Calculated properties

At the ωB97X-D3(BJ) level, the protonolysis reaction NiCl2(g) + HCOOH(g) → Ni(HCOO)Cl(g) + HCl(g) shows an activation entropy at 298 K and 1 bar (from separated reactants, triplet path) of -146.7 J/(mol K) and a zero-point contribution to the activation enthalpy (from separated reactants, triplet path) of -10.5 kJ/mol.
At the RPBE + transition-state theory with r2SCAN vibrations level, Ni2Si (Pnma) (0.2 at.% excess Ni) (remark: the same calculation in r2SCAN missed its lab check on diffusion in compounds; a lower path may exist) shows a Arrhenius activation energy at 300 °C of the net-transport (not tracer) diffusivity of Si (along c) of 2.23 eV, a log10 of the net-transport (not tracer) diffusivity of Si in cm²/s at 100 °C (along c) of -33.0, a log10 of the net-transport (not tracer) diffusivity of Si in cm²/s at 300 °C (along c) of -22.5 and a log10 of the net-transport (not tracer) diffusivity of Si in cm²/s at 400 °C (along c) of -19.6.
According to DD-RSH-CAM, a vanadium-on-La substitution in A-type La2O3 (remark: less sure for a partly filled d or f shell; r2SCAN misplaces the host's 4f levels; the host's gap may be too wide; this method missed its lab check) has a transition level above valence band (+2/+1) of 2.64 eV, a transition level below conduction band (+2/+1) of 3.64 eV, a transition level above valence band (+1/0) of 3.30 eV, a transition level below conduction band (+1/0) of 2.98 eV, a transition level above valence band (0/-1) of 4.93 eV and a transition level below conduction band (0/-1) of 1.35 eV.
At the r²SCAN level, an In atom (bonded to 6 O and 1 H; to 6 O without the defect; 1.91 Å from the defect) at interstitial H (charge -1; as H on metal; nearest metals In at 1.8 Å, In at 1.9 Å, Ga at 2.8 Å, Ga at 3.0 Å and Ga at 3.7 Å) in amorphous oxide of In and Ga in the atomic ratio 3:1 (remark: not checked against measurements; a learned potential made the glass; usually not the lowest form at this charge; without the cell's charged background, about 0.2 eV higher per unit of positive charge; with the core hole its sign may differ) shows an initial-state In 1s binding-energy shift (relative to its element's mean in the defect-free film) of -0.03 eV and an initial-state In 1s binding-energy shift (relative to the same atom without the defect) of 0.18 eV.
According to ωB97M-V without VV10//ωB97X-D3(BJ), gaseous RuFCl (name: chlorofluororuthenium) has a dipole moment of 0.02 D.
According to optB88-vdW//rev-vdW-DF2, IrP2 (P21/c) (remark: not checked against measurements) has a formation energy (from solid Ir and black phosphorus) of -0.72 eV per atom.
At the optB88-vdW//rev-vdW-DF2 level, SiF2N(CH3)2 adsorbed on Si-terminated C49-TiSi2(021) (axes a < c < b) (remark: the same calculation in rev-vdW-DF2 missed its lab check) shows a formation energy (against CH4(g), NH3(g), SiH4(g), HF(g) and H2(g)) of -2.27 eV.
At the LAK on r2SCAN geometries level, a Ga atom (with a share of the trapped electrons; neighbours O at 1.89, 1.92 and 1.97 Å; nearest metal Ga at 2.41 Å; 1.69 Å from the defect) at an O vacancy holding one H (charge -1; as H on metal; the missing O was bonded to 1 In, 2 Ga and 1 Zn; nearest metals Ga at 1.7 Å, Ga at 1.7 Å, Zn at 1.9 Å, In at 2.6 Å and Ga at 3.2 Å) in amorphous indium gallium zinc oxide with an atomic ratio of In:Ga:Zn = 1:3:6 (remark: such values missed their lab check; a learned potential made the glass; metals trap two of the electrons, and in HSE06 such forms are almost never as stable as charge +1) shows a quadrupole coupling C_Q of ⁷¹Ga of -22.0 MHz and a field-gradient asymmetry η of 0.23.
According to r2SCAN-D4//ωB97X-D3(BJ), the gas-phase abstraction WO2Cl2 + CH3 → WO2Cl + CH3Cl (remark: the same calculation in ωB97M-V missed its lab check on activation energies; the saddle lies below the separated products; strong spin-orbit coupling is left out) has an activation enthalpy at 298 K (from separated reactants, doublet path) of 50.6 kJ/mol.
According to r²SCAN, an O atom (bonded to 3 In and 1 Zn; 2.86 Å from the defect) at an O vacancy holding one H (charge -1; as H on metal; the missing O was bonded to 1 In and 3 Zn; nearest metals Zn at 1.6 Å, Zn at 1.8 Å, In at 2.0 Å, Zn at 2.2 Å and Zn at 3.1 Å) in amorphous indium gallium zinc oxide with an atomic ratio of In:Ga:Zn = 5:1:6 (remark: such values missed their lab check; a learned potential made the glass; it may ionize in a larger cell; metals trap two of the electrons, and in HSE06 such forms are almost never as stable as charge +1; the sign means little, as η is near 1) has a quadrupole coupling C_Q of ¹⁷O of 1.26 MHz and a field-gradient asymmetry η of 0.92.
According to DFT-LDA, tetragonal Hf0.5Zr0.5O2:Gd,Nb (P42/nmc, 12.5% Gd and 12.5% Nb relative to all cations) (0 GPa, Hf12Zr12Gd4Nb4O64 quasirandom supercell, single configuration) (remark: not checked against measurements) has a shortest edge of the pseudocubic cell of 5.059 Å, a middle edge of the pseudocubic cell of 5.072 Å and a longest edge of the pseudocubic cell of 5.122 Å.
According to transition-state theory on CCSD(T)//PBE0-D3(BJ) with Lindemann falloff, the gas-phase reaction Al(C2H5)2(dmap) → Al(CH3N(CH2)CH2CH(CH3)O)(C2H5) + C2H6 (dmap: 1-dimethylamino-2-propoxide) (remark: the same calculation in ωB97M-V missed its lab check on main-group rates) has a log10 of the rate constant in s⁻¹ (300 °C, in 100 Pa of N2) of -8.3.